At the LC-ωPBE-D3(BJ)/SMD//B3LYP-D4 with no outer waters level, the aqueous conversion of [Cu(C10H12N2O8)]²⁻ (distorted octahedral, doublet, ligand bound by 2 amine N and 4 carboxyl O) to [Cu(C10H12N2O8)(H2O)]²⁻ (square pyramidal, doublet, ligand bound by 2 amine N and 2 carboxyl O) (balanced by liquid water; ligand, in any protonation state: ethylenediaminetetraacetate) (remark: not checked against measurements) shows a standard Gibbs energy change (ΔG°, 25 °C) of 25.2 kJ/mol. According to r2SCAN-D4/SMD//B3LYP-D4 with no outer waters, the aqueous conversion of [Co(C2H2N3)(H2O)5]⁺ (octahedral, quartet, ligand bound by 1 ring N) to [Co(C2H2N3)(H2O)4]⁺ (trigonal bipyramidal, quartet, ligand bound by 1 ring N) (balanced by liquid water; ligand, in any protonation state: 1,2,4-triazole) (remark: not checked against measurements) has a standard Gibbs energy change (ΔG°, 25 °C) of 12.8 kJ/mol. At the PBE0-D3(BJ)/SMD//B3LYP-D4 with no outer waters level, the aqueous conversion of [Co(NH3)2(OH)(H2O)3]⁺ (octahedral, quartet) to [Co(NH3)2(OH)(H2O)2]⁺ (trigonal bipyramidal, quartet) (balanced with H2O(l)) (remark: not checked against measurements) shows a standard Gibbs energy change (ΔG°, 25 °C) of -11.6 kJ/mol. At the ωB97M-V/SMD//B3LYP-D4 with no outer waters level, the aqueous conversion of [Sn(SO4)(OH)2(H2O)3] (octahedral, singlet, ligand bound by 1 sulfuryl O) to [Sn(SO4)(OH)2(H2O)2] (octahedral, singlet, ligand bound by 2 sulfuryl O) (balanced by liquid water; ligand, in any protonation state: sulfate) (remark: not checked against measurements) shows a standard Gibbs energy change (ΔG°, 25 °C) of 10.9 kJ/mol. According to r2SCAN-D4/SMD//B3LYP-D4 with no outer waters, the aqueous conversion of [In(C2H7NO)(OH)(H2O)3]²⁺ (distorted octahedral, singlet, ligand bound by 1 alcohol OH and 1 amine N, protonated at coordinated alcohol O) to [In(C2H7NO)(OH)(H2O)4]²⁺ (octahedral, singlet, ligand bound by 1 amine N, protonated at alcohol O) (balanced by liquid water; ligand, in any protonation state: ethanolamine) (remark: not checked against measurements) has a standard Gibbs energy change (ΔG°, 25 °C) of 9.6 kJ/mol. According to PBE0-D3(BJ)/SMD//B3LYP-D4 with no outer waters, the aqueous conversion of [Ge(C4H3O6)(OH)3]²⁻ (trigonal bipyramidal, singlet, ligand bound by 1 alcohol O and 1 carboxyl O, protonated at alcohol O) to [Ge(C4H3O6)(OH)3(H2O)]²⁻ (octahedral, singlet, ligand bound by 1 alcohol O and 1 carboxyl O, protonated at alcohol O) (balanced by liquid water; ligand, in any protonation state: L-tartrate) (remark: not checked against measurements) has a standard Gibbs energy change (ΔG°, 25 °C) of 32.4 kJ/mol. At the r2SCAN-D4/SMD//B3LYP-D4 with no outer waters level, the aqueous conversion of [YCl(H2O)7]²⁺ (dodecahedral, singlet) to [YCl(H2O)6]²⁺ (capped octahedral, singlet) (balanced by liquid water) (remark: not checked against measurements) shows a standard Gibbs energy change (ΔG°, 25 °C) of 11.1 kJ/mol. According to r2SCAN-D4/SMD//B3LYP-D4 with no outer waters, the aqueous conversion of [Hf(C3H2O4)2(H2O)3] (distorted pentagonal bipyramidal, singlet, ligand bound by 4 carboxyl O) to [Hf(C3H2O4)(C3H3O4)(OH)(H2O)3] (pentagonal bipyramidal, singlet, ligand bound by 3 carboxyl O, protonated at carboxyl O) (balanced by liquid water; ligand, in any protonation state: malonate) (remark: not checked against measurements) has a standard Gibbs energy change (ΔG°, 25 °C) of 6.2 kJ/mol. At the r2SCAN-D4/SMD//B3LYP-D4 with no outer waters level, the aqueous conversion of [B(OH)4]⁻ (tetrahedral, singlet) to [BO(OH)2]⁻ (trigonal planar, singlet) (balanced by liquid water) (remark: not checked against measurements) shows a standard Gibbs energy change (ΔG°, 25 °C) of 9.7 kJ/mol. At the LC-ωPBE-D3(BJ)/SMD//B3LYP-D4 with no outer waters level, the aqueous conversion of [Ce(H3SiO4)(OH)(H2O)6]⁺ (square antiprismatic, doublet, ligand bound by 1 O, protonated at O ×3) to [Ce(H3SiO4)(OH)(H2O)4]⁺ (octahedral, doublet, ligand bound by 1 O, protonated at O ×3) (balanced by liquid water; ligand, in any protonation state: silicate) (remark: not checked against measurements) shows a standard Gibbs energy change (ΔG°, 25 °C) of -0.1 kJ/mol. At the r2SCAN-D4/SMD//B3LYP-D4 with no outer waters level, the aqueous conversion of [Mn(C2H4O7P2)(H2O)4]²⁻ (octahedral, sextet, ligand bound by 2 phosphoryl O, protonated at alcohol O) to [Mn(C2H4O7P2)(H2O)3]²⁻ (trigonal bipyramidal, sextet, ligand bound by 2 phosphoryl O, protonated at alcohol O) (balanced by liquid water; ligand, in any protonation state: 1-hydroxyethane-1,1-diphosphonate) (remark: not checked against measurements) shows a standard Gibbs energy change (ΔG°, 25 °C) of 8.1 kJ/mol. At the PBE0-D3(BJ)/SMD//B3LYP-D4 with no outer waters level, the aqueous conversion of [LaF3(OH)(H2O)3]⁻ (distorted capped trigonal prismatic, singlet) to [LaF3(OH)(H2O)]⁻ (trigonal bipyramidal, singlet) (balanced with H2O(l)) (remark: not checked against measurements) shows a standard Gibbs energy change (ΔG°, 25 °C) of -15.7 kJ/mol. At the ωB97M-V/SMD//B3LYP-D4 with no outer waters level, the aqueous conversion of [Cu(C2H3O2)(OH)(H2O)3] (square pyramidal, doublet, ligand bound by 1 carboxyl O) to [Cu(C2H3O2)(OH)(H2O)2] (square planar, doublet, ligand bound by 1 carboxyl O) (balanced by liquid water; ligand, in any protonation state: acetate) (remark: not checked against measurements) shows a standard Gibbs energy change (ΔG°, 25 °C) of 3.3 kJ/mol. According to LC-ωPBE-D3(BJ)/SMD//B3LYP-D4 with no outer waters, the aqueous conversion of [Cd(C6H5N3)(H2O)5]²⁺ (octahedral, singlet, ligand bound by 1 ring N, protonated at ring N) to [Cd(C6H5N3)(H2O)4]²⁺ (trigonal bipyramidal, singlet, ligand bound by 1 ring N, protonated at ring N) (balanced by liquid water; ligand, in any protonation state: benzotriazole) (remark: not checked against measurements) has a standard Gibbs energy change (ΔG°, 25 °C) of 6.8 kJ/mol. At the r2SCAN-D4/SMD//B3LYP-D4 with no outer waters level, the aqueous conversion of [Hf(C2H3O2)(OH)4(H2O)]⁻ (octahedral, singlet, ligand bound by 1 carboxyl O) to [Hf(C2H3O2)(OH)4]⁻ (octahedral, singlet, ligand bound by 2 carboxyl O) (balanced by liquid water; ligand, in any protonation state: acetate) (remark: not checked against measurements) shows a standard Gibbs energy change (ΔG°, 25 °C) of 3.7 kJ/mol. According to LC-ωPBE-D3(BJ)/SMD//B3LYP-D4 with no outer waters, the aqueous conversion of [Zn(HCO3)(OH)(H2O)3] (trigonal bipyramidal, singlet, ligand bound by 1 O, protonated at O) to [Zn(HCO3)(OH)(H2O)2] (tetrahedral, singlet, ligand bound by 1 O, protonated at O) (balanced by liquid water; ligand, in any protonation state: carbonate) (remark: not checked against measurements) has a standard Gibbs energy change (ΔG°, 25 °C) of -8.7 kJ/mol. According to LC-ωPBE-D3(BJ)/SMD//B3LYP-D4 with no outer waters, the aqueous conversion of [Ru(C4H13N3)(H2O)3]³⁺ (octahedral, doublet, ligand bound by 3 amine N) to [Ru(C4H14N3)(OH)(H2O)3]³⁺ (octahedral, doublet, ligand bound by 2 amine N, protonated at amine N) (balanced by liquid water; ligand, in any protonation state: diethylenetriamine) (remark: not checked against measurements) has a standard Gibbs energy change (ΔG°, 25 °C) of 21.7 kJ/mol. At the PBE0-D3(BJ)/SMD//B3LYP-D4 with no outer waters level, the aqueous conversion of [Ni(C2H8N2)2(H2O)2]²⁺ (octahedral, triplet, ligand bound by 4 amine N) to [Ni(C2H8N2)2]²⁺ (square planar, singlet, ligand bound by 4 amine N) (balanced by liquid water; ligand, in any protonation state: ethylenediamine) (remark: not checked against measurements) shows a standard Gibbs energy change (ΔG°, 25 °C) of 31.1 kJ/mol. According to ωB97M-V/SMD//B3LYP-D4 with 12 explicit outer waters and a learned potential's vibrations, the aqueous conversion of [Ru(C3H3O4)(H2O)4]²⁺ (octahedral, doublet, ligand bound by 2 carboxyl O, protonated at carboxyl O) to [Ru(C3H3O4)(H2O)5]²⁺ (octahedral, doublet, ligand bound by 1 carboxyl O, protonated at carboxyl O) (balanced by liquid water; ligand, in any protonation state: malonate) (remark: not checked against measurements; unsure by about 10 kJ/mol) has a standard Gibbs energy change (ΔG°, 25 °C) of 2.0 kJ/mol. According to LC-ωPBE-D3(BJ)/SMD//B3LYP-D4 with no outer waters, the aqueous conversion of [Fe(NH3)6]³⁺ (octahedral, doublet) to [Fe(NH3)6]³⁺ (octahedral, sextet) (remark: not checked against measurements) has a standard Gibbs energy change (ΔG°, 25 °C) of 20.2 kJ/mol. According to PBE0-D3(BJ)/SMD//B3LYP-D4 with no outer waters, the aqueous conversion of [In(CH2N5)(CH3N5)(OH)(H2O)3]⁺ (octahedral, singlet, ligand bound by 2 ring N, protonated at ring N) to [In(CH3N5)2(OH)2(H2O)]⁺ (trigonal bipyramidal, singlet, ligand bound by 2 ring N, protonated at ring N ×2) (balanced by liquid water; ligand, in any protonation state: 5-aminotetrazolate) (remark: not checked against measurements) has a standard Gibbs energy change (ΔG°, 25 °C) of 4.1 kJ/mol. According to LC-ωPBE-D3(BJ)/SMD//B3LYP-D4 with no outer waters, the aqueous conversion of [Zn(C7H5O2)(H2O)5]⁺ (octahedral, singlet, ligand bound by 1 carboxyl O) to [Zn(C7H5O2)(H2O)3]⁺ (trigonal bipyramidal, singlet, ligand bound by 2 carboxyl O) (balanced by liquid water; ligand, in any protonation state: benzoate) (remark: not checked against measurements) has a standard Gibbs energy change (ΔG°, 25 °C) of -1.3 kJ/mol. According to ωB97M-V/SMD//B3LYP-D4 with 12 explicit outer waters and a learned potential's vibrations, the aqueous conversion of [Ru(C2H7NO)2(H2O)2]³⁺ (octahedral, doublet, ligand bound by 2 alcohol OH and 2 amine N, protonated at coordinated alcohol O ×2) to [Ru(C2H7NO)2(H2O)3]³⁺ (octahedral, doublet, ligand bound by 1 alcohol OH and 2 amine N, protonated at alcohol O and coordinated alcohol O) (balanced by liquid water; ligand, in any protonation state: ethanolamine) (remark: not checked against measurements; unsure by about 10 kJ/mol; a structure keeps a stray imaginary mode) has a standard Gibbs energy change (ΔG°, 25 °C) of 37.0 kJ/mol. According to r2SCAN-D4/SMD//B3LYP-D4 with no outer waters, the aqueous conversion of [Cu(C2H5O7P2)(OH)(H2O)2]²⁻ (square pyramidal, doublet, ligand bound by 2 phosphoryl O, protonated at alcohol O and phosphoryl O) to [Cu(C2H5O7P2)(OH)(H2O)]²⁻ (seesaw, doublet, ligand bound by 2 phosphoryl O, protonated at alcohol O and phosphoryl O) (balanced by liquid water; ligand, in any protonation state: 1-hydroxyethane-1,1-diphosphonate) (remark: not checked against measurements) has a standard Gibbs energy change (ΔG°, 25 °C) of 5.9 kJ/mol.